DFT results

crystal, space group, case, functional, remark, result
Mn at the (21-31) twin boundary in hcp Ru, -, "substituting for Ru, 1.07 solute atoms per nm²", DFT-PBEsol, -, moment on the Mn solute atom 2.11 μB
4H-SiC, "P6_3mc, hexagonal", "Al_Si–V_C, 4H polytype, -1 charge state, C site with 4 Si neighbors at 1.88–1.90 Å and Si site with 4 C neighbors at 1.88–1.89 Å", DFT (r2SCAN), such values missed their lab check; the ground state's spin is unsure, "C 1s EB(defective) − EB(pristine) in the initial-state picture for an atom 2.4 Å from the defect centre -0.70 eV; initial-state contribution to the C 1s XPS binding-energy shift from the pristine crystal, averaged over 2 atoms 2.5 Å from the defect centre -0.91 eV; C 1s EB(defective) − EB(pristine) in the initial-state picture for an atom 3.0 Å from the defect centre -0.60 eV; initial-state contribution to the C 1s XPS binding-energy shift from the pristine crystal, averaged over 2 atoms 3.1 Å from the defect centre 0.01 eV; initial-state contribution to the C 1s XPS binding-energy shift from the pristine crystal, averaged over 2 atoms 3.6 Å from the defect centre -0.30 eV; C 1s EB(defective) − EB(pristine) in the initial-state picture for an atom 3.8 Å from the defect centre -0.18 eV"
β-Ga2O3, -, "Li_Ga–V_O, mean bond lengths 1.91 Å to the 3 Ga neighbours of the O site and 2.00 Å to the 6 O neighbours of the Ga site, net magnetization 1 μB at charge -1 and 0 μB at charge -2, metastable configuration of charge -2", HSE06 + one-dimensional multiphonon theory, "one charge is never the lowest (negative U); such values missed their lab check badly, and real capture can be far faster", "direct non-radiative multiphonon capture cross-section for electrons at 300 K, defect initially in charge state -1 1.4e-16 cm²; direct non-radiative multiphonon capture cross-section for electrons at 150 K, defect initially in charge state -1 4.5e-18 cm²; direct non-radiative multiphonon capture cross-section for electrons at 450 K, defect initially in charge state -1 6.8e-16 cm²; Cn (300 K, direct multiphonon capture, defect charge q = -1 before capture) 3.3e-09 cm³/s; Eσ for electron capture near 300 K, initial charge state q = -1 0.11 eV"
reaction CoCp2(g) + 4 SiH3Cl(g) → CoSi2(s) + 2 SiCl2(g) + 5 C2H2(g) + 6 H2(g), -, -, rev-vdW-DF2, "this method missed its lab check, putting depositions too far uphill", reaction energy (electronic) 10.98 eV; reaction free energy at 200 °C with each gas at 1 bar 4.94 eV; reaction free energy at 300 °C with each gas at 1 bar 3.82 eV; reaction free energy at 400 °C with each gas at 1 bar 2.69 eV
monoclinic (P21/c) Hf0.5Zr0.5O2 with Mg on 3.12% of the cation sites and W on 3.12% of the cation sites, -, "stress-free, one quasi-random Hf15Zr15MgWO64 cell", HSE06 on r²SCAN+rVV10 geometries, not checked against measurements, calculated energy gap (counting any defect levels) 3.72 eV
S on N's site near the interface of SiO2 on the polar faces of GaN, -, "3.9 Å into the GaN from interface 1, the Ga face, (0001), of GaN against SiO2", HISS, one site in one model; shallow levels aren't counted, preferred charge state in the p-type limit (Fermi level at the GaN VBM) 1 e; lowest-energy charge state with the Fermi level at the GaN CBM -1 e
H transfer from adsorbed CH3C(CH2)CH3 to the Mo/Si-terminated tetragonal MoSi2(110) surface to give CH3C(CH)CH3* and H*, -, -, rev-vdW-DF2, this method missed its lab check, activation energy from the adsorbed reactant 0.57 eV; ETS relative to the gas-phase reactant -0.59 eV
perovskite BaTiO3 with 1 Al_Ti and 1 Nb_Ti substitutions in 8 formula units, -, "most stable configuration found, cell and ions fully relaxed, Cm symmetry", r²SCAN+rVV10, not checked against measurements, O weight at the valence band maximum (VBM) 0.99; fractional contribution of titanium to the conduction band edge 0.69; fractional contribution of niobium to the conduction band edge 0.21; fractional contribution of oxygen to the conduction band edge 0.09
"hydroxylated α-Al2O3(0001), with 15.3 bridging OH per nm²", -, "band of the bend of OH bonded to two Al (the highest in wavenumber of 3 such; one mode per cell) at the reacting site after the step O-H* + (O)2MoF4* → (O)3MoF3* + HF (earlier: MoF6 binds at O-H and loses F as HF, then the grafted group loses F as HF to another O-H), 1.4 nm² cell", r²SCAN+rVV10, such values missed their lab check in r2SCAN+rVV10; the product may have lower forms, vibrational frequency in the harmonic approximation 1057 cm⁻¹; ω_harm (D in place of H) 802 cm⁻¹
near-interface O vacancy in HfO2/GaN(0001), -, "3.5 Å from the N-face GaN (000-1) interface (interface 2) into the amorphous HfO2, bonded to 4 Hf", hybrid DFT (HSE06), one site in one model; shallow levels aren't counted; includes a wider rearrangement of the stack; a nearby site is lower; a lower state of another sort isn't counted; a lower structure may be missing, charge state stable throughout the band gap of GaN 2 e
"La/V co-substituted HfO2 (monoclinic, P21/c) with cation fractions of 6.25% and 6.25%, respectively", -, "no applied stress, one SQS realization with cell contents Hf28La2V2O64", DFT (r2SCAN), -, "tr(ε^S)/3 (static, relative) 21.2; lowest principal clamped static permittivity ε^S 16.1; intermediate principal component of the static permittivity tensor (clamped) 22.2; ε_max^S (static, largest principal value) 25.2"
the reaction SiHCl3* → SiCl3* + H* on Cu(111), -, -, rev-vdW-DF2, not checked against measurements, ΔrE for separately adsorbed species -0.54 eV
an adlayer of NH3 on Al-terminated D023-ZrAl3(110), -, 1.47 nm² cell, rev-vdW-DF2, not checked against measurements, "average binding energy per adsorbate at 0.7 per nm², with negative meaning bound -0.93 eV; average binding energy per adsorbate at 2.7 per nm², with negative meaning bound -0.78 eV; average binding energy per adsorbate at 4.1 per nm², with negative meaning bound -0.70 eV; average binding energy per adsorbate at 5.4 per nm², with negative meaning bound -0.58 eV; average binding energy per adsorbate at 6.1 per nm², with negative meaning bound -0.54 eV"
"amorphous multicomponent oxide with In, Ga and Zn cations in a mole ratio of 2:1:1", -, "O atom (neighbours Ga at 1.86 Å (which has 4 O), In at 2.10 Å (5 O), Zn at 2.12 Å (4 O), In at 2.53 Å (6 O)), sample 6, generated by quenching, no defect introduced, smeared by 1 eV, energy axis anchored to the peak position measured for ZnO", r²SCAN with half a core hole, not checked against measurements; a learned potential made the glass, cross section at the 1st of 4 maxima in the O K-edge NEXAFS spectrum 0.90 Mb; absolute height of the 2nd of 4 peaks in the oxygen K-edge absorption spectrum 0.91 Mb; maximum cross-section of the 3rd of 4 peaks in the O K-edge absorption spectrum 1.06 Mb; maximum cross-section of the 4th of 4 peaks in the O K-edge absorption spectrum 0.52 Mb
NH2 adsorbed on the Rh(100) surface, -, -, optB88-vdW//rev-vdW-DF2, the same calculation in rev-vdW-DF2 missed its lab check, ΔE_form (ref. NH3(g) and H2(g)) -0.82 eV
Ge, -, "N_Ge–V_Ge, at the measured lattice, charge 0, spin 1/2, about Cs symmetry, nucleus: Ge with 4 Ge at 2.45 to 2.47 Å, 2.47 Å from the atom with the most spin, mean of 2 alike", r²SCAN on HSE06 geometries, probably depends on the cell's size; sensitive to the k-mesh, integrated spin magnetization in the atom's Voronoi volume 0.042 electrons
reaction CoCp(CO)2(g) + 2 Si2Cl6(g) + 5/2 H2(g) → CoSi(s) + 3 SiCl4(g) + CH3CH2CH3(g) + C2H2(g) + 2 CO(g), -, -, rev-vdW-DF2, "this method missed its lab check, putting depositions too far uphill", reaction energy (electronic) 0.22 eV; reaction free energy at 200 °C with each gas at 1 bar -0.71 eV; reaction free energy at 300 °C with each gas at 1 bar -0.95 eV; reaction free energy at 400 °C with each gas at 1 bar -1.18 eV
a-InGaZnO4 with 6.9 OH/nm², -, "reaction O-In(acac)2* + H2O → O-In(OH)(acac)* + Hacac (co-reactant's ligand exchange; following O-H* + In(acac)3 → O-In(acac)2* + Hacac; the grafted In is bonded to two O of the surface), 1.16 nm² surface cell", r²SCAN+rVV10, not checked against measurements; one patch of a glass that a learned potential made, "reaction energy from separated reactants to separated products, best site found 0.44 eV"
hydroxylated m-HfO2(-111) with 2.3 terminal and 2.3 bridging OH groups per nm², -, "band of the Hf-O stretch of O bonded to two Hf and Ru (mixed with the skeletal bend at Hf bonded to six O; one mode per cell) at the reacting site after the step O-H* + Ru(EtCp)(dmpd) → O-Ru(EtCp)* + Hdmpd (dmpd = 2,4-dimethylpentadienyl), cell area 1.3 nm²", DFT-PBEsol, "such values missed their lab check in r2SCAN+rVV10; the product may have lower forms; less sure, as it couples to atoms that were held", vibrational frequency in the harmonic approximation 641 cm⁻¹
reaction Ti(CH3CH(CH3)O)2* → Ti(CH3CH(CH2)O)(CH3CH(CH3)O)* + H* on Si/Ti-terminated C54-TiSi2(131) (axes a < b < c), -, -, rev-vdW-DF2, this method puts whole depositions too far uphill, ΔrE for separately adsorbed species 0.29 eV
(111) surface of β-PbF2, -, "reaction Pb* + 2 F* + SiBr4(g) → Pb vacancy + PbFBr(g) + SiFBr3(g) at a top Pb atom (originally bonded to 7 F), 1.35 nm² surface cell", HSE06-D3(BJ)//r²SCAN+rVV10, r2SCAN+rVV10 missed its lab check on which materials etch; may include a rearrangement of the surface; the vacancy's form may be peculiar to r2SCAN+rVV10, overall reaction energy per atom removed 2.12 eV
exchange reaction WOF4(g) + In(CH3)3(g) → WO(CH3)F3(g) + In(CH3)2F(g), -, -, PBE0-D3(BJ)//ωB97X-D3(BJ), not checked against measurements, singlet TS enthalpy at 298 K with respect to the isolated reactants (step 1 of 2) -26.1 kJ/mol
Nb4N3, "I4/mmm, tetragonal", "Cl trapped at a vacancy of Nb, energetically preferred site on the Nb sublattice", RPBE on rescaled r²SCAN geometries, not checked against measurements, common logarithm of the vacancy content per matrix atom that puts half of the Cl in Cl–vacancy complexes at 100 °C -35.9; common logarithm of the vacancy content per matrix atom that puts half of the Cl in Cl–vacancy complexes at 400 °C -20.3; common logarithm of the vacancy content per matrix atom that puts half of the Cl in Cl–vacancy complexes at 800 °C -13.1
zinc-blende ZnS, F-43m, Ir on Zn's site, r²SCAN with HSE06 band edges, "spin-orbit coupling matters here, and is left out; less sure for a partly filled d or f shell; a charge may not be stable; the host's gap may be too narrow", (-2/-1) double acceptor level above the valence band 3.30 eV; (-2/-1) double acceptor level below the conduction band 0.07 eV